DFT results

gaseous TaFCl4⁻, doublet, anion of: tetrachlorofluorotantalum
functional: ωB97X-D3(BJ)
distance between Ta and F: 1.871 Å
minimum center–ligand bond length r(Ta–Cl): 2.341 Å
longest Ta–Cl distance from the central atom to a ligand: 2.415 Å
smallest angle subtended at tantalum by two bonded chlorine atoms: 91 degrees
largest ∠Cl–Ta–Cl: 177 degrees
smallest Cl–Ta–F valence angle: 89 degrees

SiO2(101) surface (α-cristobalite) bearing 4.9 OH/nm² as single silanols, reaction O-Hf(NEtMe)3* + H2 → O-HfH(NEtMe)2* + HNEtMe (co-reactant's ligand exchange; following O-H* + Hf(NEtMe)4 → O-Hf(NEtMe)3* + HNEtMe; the grafted Hf is bonded to one O and one OH of the surface), periodic surface cell, 1.63 nm²
functional: RPBE//r2SCAN+rVV10
remark: r2SCAN+rVV10 missed its lab check on barriers; a lower path may exist
surface reaction barrier from the adsorbed reactant, E_act: 1.10 eV
transition state energy with respect to the isolated reactants: 1.13 eV
backward barrier from the adsorbed products: 1.04 eV
effective energy barrier including the desorption step (largest climb from any state to any later state): 1.13 eV

N2H4 on a chlorinated rutile TiO2(110) slab with 2.6 terminal and 2.6 bridging Cl per square nanometre, undissociated, 0.87 molecules/nm²
functional: r2SCAN+rVV10
shortest N-Ti bond length between adsorbate and surface: 2.31 Å
min. d(H···O), H-bond with the adsorbed molecule's N-H as the donor: 2.26 Å
largest Δd(N-N) on adsorption: 0.022 Å
largest change in d(N–H) from the free to the adsorbed molecule: 0.008 Å

oxygen vacancy in 1:3:6 amorphous In-Ga-Zn oxide (In:Ga:Zn cation ratio), 154-atom cell, configuration 2
functional: DD-PBE0 + transition-state theory with r2SCAN prefactors
remark: a learned potential made the glass; not checked against measurements; corrected for the glass's own relaxation
Arrhenius Ea of defect diffusivity D, charge +2, 100–400 °C: 1.91 eV
log10 D0 (cm²/s), q = +2, 100–400 °C: -0.3

amorphous In-Ga-Zn oxide (In:Ga:Zn = 4:2:3), O atom (bonded to 2 In, 1 Ga and 1 Zn at 1.87 to 2.19 Å), defect-free, quenched sample 5
functional: HSE06 on r2SCAN geometries
remark: such values missed their lab check; a learned potential made the glass
¹⁷O quadrupolar coupling constant C_Q: -3.20 MHz

an isolated pair of neutral Kr and Hf atoms, lowest electronic state found, relative to the separate atoms
functional: scalar-relativistic r2SCAN
remark: not checked against measurements
energy relative to the separated atoms at R = 0.35 Å: 8854.1 eV
energy relative to the separated atoms at R = 0.4 Å: 6038.2 eV
energy relative to the separated atoms at R = 0.45 Å: 4256.8 eV
energy relative to the separated atoms at R = 0.5 Å: 3060.9 eV
energy relative to the separated atoms at R = 0.6 Å: 1605.2 eV
energy relative to the separated atoms at R = 0.7 Å: 897.4 eV

CH2CHCH adsorbed on Si-terminated IrSi(011) (axes b < a < c)
functional: r2SCAN+rVV10//rev-vdW-DF2
remark: the same calculation in rev-vdW-DF2 missed its lab check
formation energy (reference species: CH4(g), H2(g)): 2.49 eV

In-Zn-O in the amorphous phase (In:Zn at. ratio 1:5), O atom (bonded to 3 In; 2.70 Å from the defect) at interstitial H (charge +1; as a hydroxyl; nearest metals Zn at 2.4 Å, In at 2.8 Å, Zn at 2.8 Å, Zn at 2.8 Å and In at 2.9 Å)
functional: DFT (r2SCAN)
remark: not checked against measurements; a learned potential made the glass; includes a lasting rearrangement of the glass; without the cell's charged background, about 0.2 eV higher per unit of positive charge; with the core hole its sign may differ
initial-state O 1s binding energy relative to the average for oxygen in the defect-free film: -0.14 eV
O 1s binding energy shift in the initial-state approximation, relative to the same atom without the defect: -0.46 eV

reaction MoOCl2(g) → MoOCl(g) + Cl(g)
functional: ωB97M-V//ωB97X-D3(BJ)
remark: not checked against measurements
BDE at 0 K: 4.40 eV

Al-doped m-Hf0.5Zr0.5O2 (P21/c), 6.25 cat% Al, with 1.56% compensating O vacancies, in-plane lattice fixed to the polar phase's (001) plane at +2% biaxial strain, most stable orientation of this phase, one Hf15Zr15Al2O63 special quasirandom structure
functional: r2SCAN+rVV10
Born effective charge Z* of Al (average): 3.33 e
Born effective charge Z* of Hf (average): 5.11 e
Born effective charge Z* of Zr (average): 5.20 e
Born effective charge Z* of O (average): -2.56 e

reaction Ta(HN(CH3)2)(N(CH3)2)(NH)* → Ta(N(CH3)2)(NH)* + HN(CH3)2* on N-terminated ε-TaN(10-11)
functional: rev-vdW-DF2
remark: this method puts whole depositions too far uphill
ΔE_rxn (species adsorbed separately): -0.27 eV

interstitially B-doped Σ3 (111)[1-10] symmetric tilt GB in bcc Mo, GB coverage: 1 B/(0.17 nm²), loading: tension along the GB normal, T: 0 K, lateral lattice: fixed, bicrystal: 30 sites, min. width: 4.5 Å, GB spacing: 14 Å
functional: DFT-PBEsol
remark: not checked against measurements; usually a few % past an instability
ideal tensile strength (maximum normal stress): 35.2 GPa

reaction Al(acac)(CH3)* → Al(CH3)* + acac* on Ru(0001), acac: acetylacetonate
functional: harmonic transition-state theory on RPBE//rev-vdW-DF2
lg(k_fwd/s⁻¹) at 200 °C: 1.9
lg(k_fwd/s⁻¹) at 300 °C: 4.0
lg(k_fwd/s⁻¹) at 400 °C: 5.4
common logarithm of the rate constant of the back reaction in s⁻¹ per site, at 300 °C and unit coverages: 9.6

clean Cu2O(111) with adsorbed BF3, undissociated, 0.81 molecules/nm²
functional: r2SCAN+rVV10
surface deformation energy: 0.54 eV
adsorbate distortion energy: 1.95 eV
interaction energy of the strained adsorbate and surface in the distortion/interaction analysis: -3.82 eV
nonlocal correlation contribution to the adsorption energy (dispersion): -0.21 eV
ΔZPE_ads: 0.02 eV
maximum harmonic frequency of the adsorbate: 1254 cm⁻¹

pristine MgO(100), O atom (bonded to H and C, and to Mg of the surface; donating an H bond to O) of intact adsorbed MeOH, 0.71 nm⁻² coverage
functional: r2SCAN+rVV10
d(O–H): 1.00 Å
d(O–C): 1.42 Å
O–Mg bond length to the surface: 2.18 Å
H···O distance of the donated hydrogen bond: 1.72 Å
height h above the top non-H atom of the adsorbate-free slab: 2.1 Å

an adatom of C on free-standing monolayer 2H-WS2
functional: hybrid DFT (HSE06)
remark: the same atoms are lower as another defect; such values missed their lab check
charge-state transition level (0/−) referenced to the VBM: 2.54 eV
charge-state transition level (0/−) under the CBM: -0.18 eV
ε(0/-1) vs. vacuum: -3.57 eV